First-principles data

| compound | space group | case | functional | E_g (r2SCAN+U, 4f electrons included) [eV] |
|---|---|---|---|---|
| monoclinic Eu2(SO4)3 | C2 | U: 5, valence: 3 | r2SCAN+U, with Eu³⁺ and U = 5 eV | 1.66 |
| trigonal Eu2O2Se | P-3m1 | U: 5, valence: 3 | r2SCAN+U, with Eu³⁺ and U = 5 eV | 0.00 |
| tetragonal EuSiF6 | P4_2/mcm | - | r2SCAN+U, with Eu²⁺ and U = 5 eV | 4.14 |